{"compound": "TaSi2", "space_group": "P6222", "system": "H migration by the interstitial mechanism, at the highest saddle for diffusion in three dimensions, H next to 3 Si and 1 Ta", "method": "r2SCAN meta-GGA", "remark": "rough, from a coarse k-mesh", "relaxation volume [Å3]": 2.9}